{"compound": "Sr3Zr2RuO9", "space_group": "No. 123", "method": "r²SCAN", "lattice constant a [angstrom]": 4.083, "unit-cell parameter c [angstrom]": 12.23}
{"compound": "cassiterite (SnO2)", "system": "Mo atom occupying a Sn lattice site, on 1 of 8 sublattice sites", "method": "r²SCAN", "lattice constant a [angstrom]": 4.752, "unit-cell parameter c [angstrom]": 3.211, "mean distance between the dopant and its 6 nearest neighbours [angstrom]": 2.037, "ΔV/V (per-atom volumes) [%]": -0.473}
{"compound": "MgPb2Sn2Te5", "space_group": "Cm", "method": "PBEsol", "lattice constant a [angstrom]": 7.708, "b [angstrom]": 4.454, "unit-cell parameter c [angstrom]": 18.27, "calculated density [g/cm3]": 7.028, "avg. NN distance rNN [angstrom]": 3.094, "mean nearest-neighbour (NN) distance of magnesium for a coordination number of 6 [angstrom]": 3.012}
{"compound": "BaPtN", "space_group": "No. 131", "system": "Au atom occupying a Pt lattice site, on 1 of 8 sublattice sites", "method": "r²SCAN", "lattice constant a [angstrom]": 3.878, "unit-cell parameter c [angstrom]": 8.434, "mean distance between the dopant and its 2 nearest neighbours [angstrom]": 1.970, "ΔV/V (per-atom volumes) [%]": 0.599}
{"compound": "TaSi2", "space_group": "No. 153", "system": "Ga atom occupying a Si lattice site, on 1 of 18 sublattice sites", "method": "r²SCAN", "lattice constant a [angstrom]": 4.791, "unit-cell parameter c [angstrom]": 6.578, "mean distance between the dopant and its 14 nearest neighbours [angstrom]": 2.861, "ΔV/V (per-atom volumes) [%]": 0.684}
{"compound": "Y2Pt6P", "space_group": "No. 166", "method": "r²SCAN", "lattice constant a [angstrom]": 5.629, "unit-cell parameter c [angstrom]": 17.13, "calculated density [g/cm3]": 14.62, "avg. NN distance rNN [angstrom]": 2.490, "min. internuclear distance [angstrom]": 2.366}
{"compound": "zinc blende ZnO", "system": "Pb atom occupying a Zn lattice site, Pb doping level: 6.25%", "method": "HSE06", "lattice constant a [angstrom]": 4.625, "mean distance between the dopant and its 4 nearest neighbours [angstrom]": 2.309, "ΔV/V (per-atom volumes) [%]": 3.655}
{"compound": "CaIn2O4", "space_group": "No. 63", "system": "N atom occupying an O lattice site (next to 2 Ca and 3 In), on 1 of 16 sublattice sites", "method": "r²SCAN", "lattice constant a [angstrom]": 3.216, "b [angstrom]": 10.65, "unit-cell parameter c [angstrom]": 10.40, "mean distance between the dopant and its 5 nearest neighbours [angstrom]": 2.334, "ΔV/V (per-atom volumes) [%]": 0.680}
{"compound": "PtPd2Ni5Si4", "space_group": "No. 6", "method": "r²SCAN", "lattice constant a [angstrom]": 5.886, "b [angstrom]": 3.580, "unit-cell parameter c [angstrom]": 6.981}
{"compound": "Bi2SiO5", "space_group": "Cmc21", "system": "Ge substituting for Si, 1 in 4", "method": "HSE06", "lattice constant a [angstrom]": 15.41, "b [angstrom]": 5.504, "unit-cell parameter c [angstrom]": 5.403, "mean distance between the dopant and its 4 nearest neighbours [angstrom]": 1.747, "ΔV/V (per-atom volumes) [%]": 1.775}
{"compound": "V3Al2C", "space_group": "No. 213", "system": "Pb atom occupying an Al lattice site, on 1 of 8 sublattice sites", "method": "r²SCAN", "lattice constant a [angstrom]": 6.695, "mean distance between the dopant and its 12 nearest neighbours [angstrom]": 2.788, "ΔV/V (per-atom volumes) [%]": 2.518}
{"compound": "V2CdBr6", "system": "Hf atom occupying a vanadium lattice site in a sheet, on 1 of 10 sublattice sites", "method": "r²SCAN", "remark": "doubtful", "lattice constant a [angstrom]": 3.869, "b [angstrom]": 20.27, "thickness between the outermost atoms [angstrom]": 3.240, "mean distance between the dopant and its 6 nearest neighbours [angstrom]": 2.723, "change in the in-plane area per atom [%]": -0.095}